O vacancy in a-In2O3, mean over samples; HSE06 (relaxed in HSE06) (remark: a learned potential made the glass; not checked against measurements); long-range migration barrier from the deepest site (charge +2): 1.15 eV
CH3NCH* → CH3N* + CH* on Si-terminated CoSi2(111); RPBE//rev-vdW-DF2 (remark: not checked against measurements); reaction energy (each species adsorbed separately): 1.26 eV
tetragonal Os2LuSi2 (space group I4/mmm); r²SCAN + Boltzmann transport (remark: this method missed its lab check); phonon-limited resistivity at 373 K (along a): 28.0 μΩ cm; phonon-limited resistivity at 373 K (along c): 22.6 μΩ cm; phonon-limited resistivity at 373 K (averaged over directions): 25.9 μΩ cm
first intermediate of Si-N bond cleavage by OH⁻ in the silicon nitride cluster model Si(NH2)F2-NH2 in aqueous solution, 3 further explicit waters, etchant at 1 mol/L, associative path; at this point: adduct; B3LYP-D4/C-PCM; Si-N distance (bond to the leaving group): 1.757 Å; Si-O distance (new bond): 1.689 Å; angle between the new bond and the bond to the leaving group: 119 degrees
amorphous In-Ga-Zn oxide (In:Ga:Zn = 1:3:2), O atom (bonded to 1 In, 1 Ga and 2 Zn; 2.74 Å from the defect) at interstitial H (charge -1; as a hydroxyl; nearest metals Ga at 2.4 Å, Ga at 2.4 Å, In at 2.6 Å, In at 2.6 Å and Ga at 3.0 Å); HSE06 on r²SCAN geometries (remark: such values missed their lab check; a learned potential made the glass; it may ionize in a larger cell; metals trap two of the electrons, and in HSE06 such forms are almost never as stable as charge +1); quadrupole coupling C_Q of ¹⁷O: -3.25 MHz
amorphous In-Ga-Zn oxide (In:Ga:Zn = 3:1:2), O atom (bonded to 2 In, 1 Ga and 1 Zn; 3.91 Å from the defect) at an O vacancy (charge +2; the missing O was bonded to 1 In and 3 Zn; nearest metals Zn at 2.2 Å, In at 2.3 Å, Zn at 2.5 Å, Zn at 2.5 Å and Zn at 3.4 Å); r2SCAN (remark: such values missed their lab check; a learned potential made the glass); quadrupole coupling C_Q of ¹⁷O: 2.66 MHz; field-gradient asymmetry η: 0.10
gas-phase dissociation Mn(EtCp) → Mn + EtCp; r²SCAN-D4//ωB97X-D3(BJ) (remark: not checked against measurements); bond dissociation energy at 0 K: 2.76 eV
a-SiO2 slab with 4.1 surface OH per nm², reaction O-H* + Hf(OiPr)4 → O-Hf(OiPr)3* + iPrOH (Hf(OiPr)4 = tetraisopropoxohafnium) at a full inhibitor layer of acetic acid (bound by AcOH + OH* → C2H3O2* + H2O; 3.4 per nm²), less one molecule per cell,, 1.45 nm² cell, gas at 10 Pa; transition-state theory on HSE06-D3(BJ)//r²SCAN+rVV10 (remark: not checked against measurements; one patch of a glass that a learned potential made; the separated products may be too high; the slab has a lower form; with estimated vibrations); Arrhenius activation energy of desorption of the gaseous product (250 °C): 0.72 eV; log10 of the rate constant of desorption of the gaseous product in s⁻¹ (250 °C): 10.7
Al(hfac)(CH3)2 adsorbed on Al-terminated θ-CuAl2(001), hfac: hexafluoroacetylacetonate; optB88-vdW//rev-vdW-DF2 (remark: the same calculation in rev-vdW-DF2 missed its lab check); adsorption energy (negative if bound): -2.75 eV; formation energy (against Al(s), CH4(g), H2O(g), HF(g) and H2(g)): 5.91 eV
TaN(001)/a-HfO2/TaN(001) stack with 4.8 extra O atoms per nm², O vacancy (2.0 Å into the amorphous HfO2 from the electrode's outer plane; nearest its centre are N at 1.2 Å, O at 1.8 Å and Ta at 2.0 Å) in a stack; PBEsol on r²SCAN geometries (remark: atoms' shifts narrowly missed their lab check; one small model of the interface; the stack has a lower, rebuilt form; includes a wider rearrangement of the stack; atoms move off their sites; a lower structure may be missing); initial-state N 1s binding-energy shift caused by the defect (one atom 1.2 Å from the defect's centre): -1.35 eV; initial-state O 1s binding-energy shift caused by the defect (one atom 1.8 Å from the defect's centre): 0.28 eV; initial-state Ta 4f binding-energy shift caused by the defect (one atom 2.0 Å from the defect's centre): -0.03 eV; initial-state Hf 4f binding-energy shift caused by the defect (one atom 2.2 Å from the defect's centre): -0.32 eV; initial-state O 1s binding-energy shift caused by the defect (one atom 2.3 Å from the defect's centre): -0.10 eV; initial-state Hf 4f binding-energy shift caused by the defect (one atom 2.4 Å from the defect's centre): 0.29 eV
bare (110) face of NiAl, C atom (bonded to 3 H and C) of intact adsorbed BuSH, coverage 1.08 per nm²; r²SCAN on r²SCAN+rVV10 geometries (remark: the hole is probably overscreened in this small cell); Bader charge of C (with the core hole, counting its charge): -1.10 e; adsorbate's gain of Bader electrons with the core hole (which overstates the charge transfer): 0.34
uncovered (0001) face of ruthenium, reacted O2 (split into 2 × O (on Ru)), coverage 0.99 per nm²; r²SCAN on r²SCAN+rVV10 geometries (remark: other products may be lower); work function with the adsorbate: 5.20 eV
an isolated pair of neutral Mg and Re atoms, lowest electronic state found, relative to the separate atoms; scalar-relativistic Hartree-Fock (remark: not checked against measurements; lacks spin-orbit coupling, which matters here); interaction energy (2.6 Å apart): 0.948 eV
diamond (C), H_i, net spin 0 μB at charge +1 and 1 μB at charge 0; HISS (remark: such values missed their lab check); relaxation energy (charge +1, from the geometry of charge 0): 0.25 eV; Huang Rhys factor (charge +1, from the geometry of charge 0): 3.5; effective phonon energy (charge +1, along the +1/0 configuration coordinate): 73 meV; relaxation energy (charge 0, from the geometry of charge +1): 1.25 eV; Huang Rhys factor (charge 0, from the geometry of charge +1): 11; effective phonon energy (charge 0, along the +1/0 configuration coordinate): 119 meV
S-site As in free-standing 1T-SnS2 single layer; HSE06 (remark: such sites, shapes and spins missed their lab check); net spin moment (charge 0): 1 μB; distance from the As atom to its nearest neighbour, Sn (charge 0): 2.65 Å; Bader charge of the As atom (charge 0): -0.38 e; net spin moment (charge -1): 0.0 μB; distance from the As atom to its nearest neighbour, Sn (charge -1): 2.64 Å; Bader charge of the As atom (charge -1): -0.48 e
TiN(111), with a full layer of O in the places of the next N, and H on one O in three, N atom (in H5N2, which has no bond to the surface; bonded to 3 H and N; donating 2 H bonds to O) of reacted N2H4 (turned into H5N2 (with H from the slab, with no bond to the surface)), coverage 1.08 per nm²; PBEsol ΔSCF on r²SCAN+rVV10 geometries (remark: its lab check passed, but had no case like this; an idealized termination; other products may be lower; a charge-transfer final state, so the main line may lie higher); core-level N 1s binding energy (from the Fermi level, calibrated to one measured line): 402.84 eV; core-level N 1s binding-energy shift (relative to the substrate's own line): 5.41 eV